Computed values

With r2SCAN+rVV10, we obtain for an antiparallel bilayer of H-WTe2 on GaS sliding from AbbA BaB to AbbA CbC stacking (atomic planes listed from the bottom, A/B/C for anions, layers strained to share one in-plane unit cell) (remark: not checked against measurements) a sliding energy barrier from AbbA BaB stacking of 21.64 meV per unit cell, a sliding barrier per area (out of AbbA BaB stacking) of 1.972 meV/Å² and a sliding barrier (out of AbbA CbC stacking) of 6.30 meV per unit cell.
With rev-vdW-DF2, we obtain for a bilayer of α-In2Se3-type Al2Te3 (fourfold side down) sliding from AbBcA BaAcB to AbBcA CbBaC stacking (sites labeled bottom to top, uppercase for anions and lowercase for cations) (remark: not checked against measurements; rough, as the gap is nearly or fully closed; sensitive to the choice of valence shells; a change to the β form may be easier than sliding) a sliding barrier (out of AbBcA BaAcB stacking) of 20.74 meV per unit cell, a sliding barrier per area (out of AbBcA BaAcB stacking) of 1.429 meV/Å² and a sliding barrier (out of AbBcA CbBaC stacking) of 20.62 meV per unit cell.
Calculations on a stack of two antiparallel HfS2 monolayers slipping from the AbC AcB to the AbC BaC stacking sequence (P = 1 GPa along the layer normal, ABC notation starting at the bottom, uppercase for anion sites) with optB86b-vdW (remark: not checked against measurements; this method probably binds layers somewhat too strongly) yield a potential energy barrier for sliding one layer over the other of 17.14 meV per unit cell and an E_barrier/A for interlayer sliding of 1.517 meV Å⁻².
With LDA, we obtain for a bilayer of α-In2Se3-type Al2Se3 (fourfold side down) sliding from AbBcA BcCaB to AbBcA CaAbC stacking (sites labeled bottom to top, uppercase for anions and lowercase for cations) (remark: not checked against measurements; rough, as the gap is nearly or fully closed; a change to the β form may be easier than sliding) a sliding barrier (out of AbBcA BcCaB stacking) of 15.82 meV per unit cell, a sliding barrier per area (out of AbBcA BcCaB stacking) of 1.326 meV/Å² and a sliding barrier (out of AbBcA CaAbC stacking) of 11.66 meV per unit cell.